Calculated properties

Calculations on ScAuGe in P-6m2 with r²SCAN yield a Vzz(Au) of 0.42 ×10²¹ V/m², an Au quadrupolar asymmetry parameter ηQ of 0.00, a magnitude of e²qQ/h at the Au site of 5.61 MHz and a highest-frequency Au NQR line of 2.81 MHz. With r2SCAN+rVV10, we obtain for monoclinic AuLa4SSe2 in P2/m a Vzz(Au) of -23.4 ×10²¹ V/m², an Au quadrupolar asymmetry parameter ηQ of 0.72, a magnitude of e²qQ/h at the Au site of 309 MHz and a highest-frequency Au NQR line of 167 MHz. With r2SCAN+rVV10 with HSE06 band edges, we obtain for manganese at the gallium position in tetragonal ordered AgIn0.5Ga0.5Se2 in I-4 (at the allowed chemical potentials that minimize its formation energy) (remark: further charges may be stable) a formation energy at the VBM for charge state 0 of 0.56 eV and a formation energy at the VBM for charge state -1 of 1.13 eV. Calculations on tin on the antimony site in trigonal BiO6SbSn in P-31c (at the allowed chemical potentials that minimize its formation energy) with r2SCAN with HSE06 band edges yield a formation energy for EF in the middle of the band gap of 0.15 eV. With r2SCAN+U+rVV10, we obtain for monoclinic Cl3MoS2 in P2_1/c an electron band mass of 2.40 m₀. Calculations on orthorhombic IrLa3Si2 in Pnma with r²SCAN yield a Vzz(Ir) of 54.1 ×10²¹ V/m², an Ir quadrupolar asymmetry parameter ηQ of 0.25, a magnitude of e²qQ/h at the Ir site of 1067 MHz and a highest-frequency Ir NQR line of 539 MHz. With r²SCAN, we obtain for trigonal Ba3Fe2HfO9 in P-3m1 a spin-wave stiffness of 205 meV Å² and an exchange stiffness coefficient of 3.3 pJ/m. With r2SCAN+rVV10, we obtain for a neutral Bi vacancy in Ca3Bi2Te6 in R-3m (Bi-rich) (remark: ends as Ca on Bi's site, 4.7 Å from a vacancy of Ca) an energy of formation of 2.04 eV. Calculations on tetragonal FeNiZn2 in P4/mmm with r2SCAN with spin–orbit coupling yield an anisotropy constant K of 0.67 MJ/m³, a magnetocrystalline anisotropy (MCA) of 0.20 meV per magnetic atom, an anisotropy field of 2.8 T, a κ (magnetic hardness) of 1.51 and an upper bound on (BH)_max of 73 kJ/m³. With r²SCAN, we obtain for Cs2IrI2Cl4 in I4/mmm a Curie temperature of 75 K, a mean-field critical temperature of 104 K, a Weiss temperature θW of 104 K, a spin-wave stiffness of 362 meV Å² and an exchange stiffness coefficient of 0.51 pJ/m. With r²SCAN, we obtain for o-O5P2 a vibrational Helmholtz free energy at 298 K of 85 meV per atom. With r²SCAN, we obtain for monoclinic CuF2O3W in P2_1/m a √⟨u²⟩ per Cartesian component for Cu at 0 K of 0.043 Å, a √⟨u²⟩ per Cartesian component for W at 0 K of 0.027 Å, a √⟨u²⟩ per Cartesian component for O at 0 K of 0.062 Å and a √⟨u²⟩ per Cartesian component for F at 0 K of 0.061 Å. Calculations on Al0.8125Ga0.1875As0.875P0.125/In0.3125Al0.6875As0.3125P0.6875 on GaAs(001) with HSE06 with spin–orbit coupling yield an electron barrier from Al0.8125Ga0.1875As0.875P0.125 into In0.3125Al0.6875As0.3125P0.6875 of -0.047 eV. Calculations on CuIn2AsS2 in I-4m2 with HSE06 with spin–orbit coupling yield an undoped electrical conductivity over relaxation time at 600 K of 0.011 ×10¹⁸ per Ω m s and an undoped electrical conductivity over relaxation time at 900 K of 0.16 ×10¹⁸ per Ω m s. With r²SCAN, we obtain for monoclinic Ba2CrMnO6 in C2/m a Weiss temperature θW of -201 K. Calculations on monoclinic C16H10AuN6NaS6 in P2_1/c with r2SCAN+rVV10 yield a Vzz(Au) of 20.6 ×10²¹ V/m² and an Au quadrupolar asymmetry parameter ηQ of 0.64. With r2SCAN with spin–orbit coupling, we obtain for rhombohedral Fe3La2Ni in R-3m a m_orb(La) for M ∥ c of -0.006 μ_B, a m_orb(Fe) for M ∥ c of 0.051 μ_B, an orbital contribution to the La magnetic moment with spins oriented along the a axis of 0.004 μ_B and an orbital contribution to the Fe magnetic moment with spins oriented along the a axis of 0.042 μ_B. With r2SCAN+rVV10, we obtain for monolayer SnSe supported on Co(0001) (remark: the sheet didn't stay whole) an interlayer distance of 2.065 Å. Calculations on tetragonal Au4GaMg3 in P4/mmm with r²SCAN yield a Vzz(Au) of -2.48 ×10²¹ V/m², an Au quadrupolar asymmetry parameter ηQ of 0.67, a magnitude of e²qQ/h at the Au site of 32.8 MHz and a highest-frequency Au NQR line of 17.6 MHz. With r2SCAN with HSE06 band edges, we obtain for lanthanum at the barium position in triclinic Ba3O9Sb2Sr in P-1 (2i site at (0.01, 1.0, 0.25), under the growth conditions most favorable for the defect) a formation energy at the VBM for charge state +1 of -2.15 eV and a formation energy at the VBM for charge state -1 of 5.76 eV. Calculations on tetragonal Co4Hf5Zn in P4/mmm with r2SCAN with spin–orbit coupling yield an anisotropy constant K of 0.51 MJ/m³ and a magnetocrystalline anisotropy (MCA) of 0.13 meV per magnetic atom. Calculations on monoclinic Ni2Pt in C2/m with r2SCAN with spin–orbit coupling yield a Pt orbital moment for magnetization along [0.02 0 1] of 0.081 μ_B and a Pt orbital moment for magnetization along [1 0 0.47] of 0.080 μ_B. Calculations on orthorhombic B3Eu5FO9 in Pnma with r2SCAN+U yield a Curie temperature of 11 K, a mean-field critical temperature of 15 K, a Weiss temperature θW of 15 K, a magnon bandwidth of 1.9 meV, a spin-wave stiffness of 2.7 meV Å² and an exchange stiffness coefficient of 0.15 pJ/m. With HSE06, we obtain for cubic F6GaSr in Fm-3m a highest F on-site moment magnitude within atom-centered spheres of 0.17 μ_B.